First-principles data

Q: What does r²SCAN give for Zr$_{2}$BeCaN$_{4}$ (space group Cmcm, No. 63)?
A: The calcium electric field gradient (V$_{zz}$) is 1.40 ×10²¹ V/m², the (V$_{xx}$ − V$_{yy}$)/V$_{zz}$ at the Ca site is 0.92, the absolute value of eQV_zz/h at the calcium nucleus is 1.39 MHz, the highest pure quadrupole resonance frequency of calcium is 0.270 MHz, the beryllium electric field gradient (V$_{zz}$) is -0.30 ×10²¹ V/m² and the (V$_{xx}$ − V$_{yy}$)/V$_{zz}$ at the Be site is 0.32.

Task: estimate the r²SCAN result for AuSrBaGe$_{2}$Si (space group Fmmm, No. 69).
Answer: barium electric field gradient (V$_{zz}$) -4.31 ×10²¹ V/m², (V$_{xx}$ − V$_{yy}$)/V$_{zz}$ at the Ba site 0.45, absolute value of eQV_zz/h at the barium nucleus 24.6 MHz, highest pure quadrupole resonance frequency of barium 12.7 MHz, strontium electric field gradient (V$_{zz}$) -0.47 ×10²¹ V/m² and (V$_{xx}$ − V$_{yy}$)/V$_{zz}$ at the Sr site 0.10

Task: estimate the r²SCAN result for Zr$_{3}$SiO (space group Cmcm, No. 63).
Answer: silicon electric field gradient (V$_{zz}$) 0.80 ×10²¹ V/m², (V$_{xx}$ − V$_{yy}$)/V$_{zz}$ at the Si site 0.78, oxygen electric field gradient (V$_{zz}$) 2.73 ×10²¹ V/m², (V$_{xx}$ − V$_{yy}$)/V$_{zz}$ at the O site 0.05, absolute value of eQV_zz/h at the oxygen nucleus 1.69 MHz and highest pure quadrupole resonance frequency of oxygen 0.507 MHz

Task: estimate the r²SCAN result for Al$_{2}$In$_{3}$La$_{2}$ (space group C2/m, No. 12).
Answer: lanthanum electric field gradient (V$_{zz}$) -3.78 ×10²¹ V/m², (V$_{xx}$ − V$_{yy}$)/V$_{zz}$ at the La site 0.82, absolute value of eQV_zz/h at the lanthanum nucleus 18.8 MHz, highest pure quadrupole resonance frequency of lanthanum 3.75 MHz, aluminum electric field gradient (V$_{zz}$) -1.99 ×10²¹ V/m² and (V$_{xx}$ − V$_{yy}$)/V$_{zz}$ at the Al site 0.69

Task: estimate the r²SCAN result for Ag$_{5}$CuPd$_{2}$ (space group Pbam, No. 55).
Answer: palladium electric field gradient (V$_{zz}$) -0.63 ×10²¹ V/m², (V$_{xx}$ − V$_{yy}$)/V$_{zz}$ at the Pd site 0.27, absolute value of eQV_zz/h at the palladium nucleus 9.99 MHz, highest pure quadrupole resonance frequency of palladium 2.95 MHz, copper electric field gradient (V$_{zz}$) 2.22 ×10²¹ V/m² and (V$_{xx}$ − V$_{yy}$)/V$_{zz}$ at the Cu site 0.13

Q: What does r2SCAN+U+rVV10 give for MnMgTlCl$_{5}$ (space group C2/c, No. 15)?
A: The thallium electric field gradient (V$_{zz}$) is 10.6 ×10²¹ V/m², the (V$_{xx}$ − V$_{yy}$)/V$_{zz}$ at the Tl site is 0.19, the magnesium electric field gradient (V$_{zz}$) is -1.20 ×10²¹ V/m², the (V$_{xx}$ − V$_{yy}$)/V$_{zz}$ at the Mg site is 0.44, the absolute value of eQV_zz/h at the magnesium nucleus is 5.79 MHz and the highest pure quadrupole resonance frequency of magnesium is 1.68 MHz.

Task: estimate the r2SCAN+rVV10 result for RaAc2MnS5 (space group I4/mcm).
Answer: actinium electric field gradient (V$_{zz}$) -10.6 ×10²¹ V/m² and (V$_{xx}$ − V$_{yy}$)/V$_{zz}$ at the Ac site 0.01

Q: What does r2SCAN+rVV10 give for Ag$_{2}$TeSe$_{2}$S (space group Cmc2$_{1}$, No. 36)?
A: The sulfur electric field gradient (V$_{zz}$) is 17.9 ×10²¹ V/m², the (V$_{xx}$ − V$_{yy}$)/V$_{zz}$ at the S site is 0.14, the absolute value of eQV_zz/h at the sulfur nucleus is 30.0 MHz and the highest pure quadrupole resonance frequency of sulfur is 15.1 MHz.

Q: What does r2SCAN+rVV10 give for Bi$_{2}$Sc$_{2}$La$_{2}$P (space group I4/mmm, No. 139)?
A: The lanthanum electric field gradient (V$_{zz}$) is -11.1 ×10²¹ V/m², the (V$_{xx}$ − V$_{yy}$)/V$_{zz}$ at the La site is 0.00, the absolute value of eQV_zz/h at the lanthanum nucleus is 55.1 MHz, the highest pure quadrupole resonance frequency of lanthanum is 11.8 MHz, the scandium electric field gradient (V$_{zz}$) is -9.52 ×10²¹ V/m² and the (V$_{xx}$ − V$_{yy}$)/V$_{zz}$ at the Sc site is 0.08.

Q: What does r²SCAN give for CoLaSiN (space group P4/nmm, No. 129)?
A: The lanthanum electric field gradient (V$_{zz}$) is -6.12 ×10²¹ V/m², the (V$_{xx}$ − V$_{yy}$)/V$_{zz}$ at the La site is 0.00, the absolute value of eQV_zz/h at the lanthanum nucleus is 30.5 MHz, the highest pure quadrupole resonance frequency of lanthanum is 6.53 MHz, the cobalt electric field gradient (V$_{zz}$) is -1.96 ×10²¹ V/m² and the (V$_{xx}$ − V$_{yy}$)/V$_{zz}$ at the Co site is 0.00.

Q: What does r²SCAN give for Al$_{8}$ScCa$_{3}$ (space group R3m, No. 160)?
A: The scandium electric field gradient (V$_{zz}$) is 0.14 ×10²¹ V/m², the (V$_{xx}$ − V$_{yy}$)/V$_{zz}$ at the Sc site is 0.00, the absolute value of eQV_zz/h at the scandium nucleus is 0.725 MHz and the highest pure quadrupole resonance frequency of scandium is 0.155 MHz.

Q: What does r²SCAN give for Rb$_{2}$PaI$_{6}$O$_{18}$ (space group R$\bar{3}$, No. 148)?
A: The rubidium electric field gradient (V$_{zz}$) is 3.45 ×10²¹ V/m², the (V$_{xx}$ − V$_{yy}$)/V$_{zz}$ at the Rb site is 0.00, the absolute value of eQV_zz/h at the rubidium nucleus is 11.1 MHz, the highest pure quadrupole resonance frequency of rubidium is 5.57 MHz, the iodine electric field gradient (V$_{zz}$) is -57.6 ×10²¹ V/m² and the (V$_{xx}$ − V$_{yy}$)/V$_{zz}$ at the I site is 0.37.